Simulation summary

According to AM05, W3O8 (#65) (+1.5% (001) biaxial strain) (remark: doubtful) has a mean density of states in a window of roughly ±0.4 eV centred on EF of 0.325 states/eV per atom.